Calculated properties

1. BaCrS2(100) slab in P4/nmm, slab thickness = 11.4 Å: DFT-HSE06 (remark: doubtful) electron affinity 2.90 eV
2. MnRhNiAl(110) slab in F-43m, slab thickness = 6.2 Å: DFT-PBEsol magnetic moment 1.09 μB per atom
3. Pt7Cu in Fm-3m, Cd substituting for Cu, 1 in 4: HISS density of states within about 0.4 eV of the Fermi level 0.765 states/eV per atom
4. Y2Cu3GaGe4 in C222, Ag_Cu (4-fold site), substitution level 1/9: DFT-r2SCAN lattice constant a 5.811 Å, lattice constant b 5.827 Å, lattice constant c 10.37 Å, mean distance from the doped site to its 4 nearest neighbours 2.644 Å, change in volume per atom 1.485 %
5. AgBiSBr2 in Cmcm, As substituting for S, 1 in 6: HSE06+D3(BJ) (remark: doubtful: it includes the strain energy of another functional's geometry) substitution energy 1.90 eV
6. MgIn8 in I4/mmm: WC (remark: doubtful) density of states within about 0.2 eV of the Fermi level 0.404 states/eV per atom
7. ScNb2Si2 in P4/mbm, neutral Nb-on-Sc antisite, 30-atom cell: DFT-r2SCAN (remark: doubtful) density of states within about 0.4 eV of the Fermi level 0.395 states/eV per atom
8. Ti4AuZnC2 in P-6m2, Sn substituting for Zn, 1 in 4: DFT (LDA) (remark: doubtful: it includes the strain energy of another functional's geometry) substitution energy -1.50 eV